crystal & space group & functional & result \\
\hline
V4AlC2As & P-6m2, no. 187 & r²SCAN & density of states at the Fermi energy 0.49 per eV per atom \\
MnPd2Pt8 & C2/m & r²SCAN & shear elastic modulus 72.3 GPa; E 197 GPa; Poisson's ratio ν 0.36; density ρ 18.3 g/cc; bulk modulus (K) 237 GPa; universal elastic anisotropy index 0.37 \\
NaI·2H2O & P-1, no. 2 & r2SCAN+rVV10 shifted to the HSE06 gap & n∞ 1.64; ε∞ 2.70; refractive index at 589 nm 1.67; long-wavelength refractive-index anisotropy 0.028; optical anisotropy Δn (589 nm) 0.031; Abbe value 31 \\
In2GaNpCl6 & R3, no. 146 & r2SCAN+rVV10 & hole effective mass along the c axis 13 m_0 \\
CaHfRh4Si4 & P4/mmm, no. 123 & r²SCAN & calculated bandgap energy 0.00 eV \\
AcH(CN2) & P21/m, no. 11 & r²SCAN & E_form -0.89 eV per atom \\
Ca2NbN3 & C2/c, no. 15 & r²SCAN & closest Nb–N contact distance 1.85 Å; closest Ca–N contact distance 2.38 Å \\
Rh2CuSn & P4/mmm, no. 123 & r²SCAN & product of resistivity and electron mean free path along the least favourable axis 17.0 ×10⁻¹⁶ Ω m² \\
Nb3MoMn2 & P4/mmm, no. 123 & r²SCAN & bulk elastic modulus 139 GPa \\
Co5Ir3 & C2/c, no. 15 & r²SCAN & calculated bandgap energy 0.00 eV \\
AgZrSnS4 & Imma & r²SCAN & Fermi-level DOS projected onto Ag 4d orbitals (per eV per Ag atom) 0.035; Fermi-level DOS projected onto Zr 4d orbitals (per eV per Zr atom) 0.74; Fermi-level DOS projected onto Sn 5s orbitals (per eV per Sn atom) 0.56; Fermi-level DOS projected onto Sn 5p orbitals (per eV per Sn atom) 0.030; Fermi-level DOS projected onto S 3p orbitals (per eV per S atom) 0.19 \\
Ca3YZn4 & P4/mmm, no. 123 & r²SCAN & average volume of calcium atoms by Bader partitioning 15.4 Å^3; average volume of yttrium atoms by Bader partitioning 17.9 Å^3; average volume of zinc atoms by Bader partitioning 31.8 Å^3 \\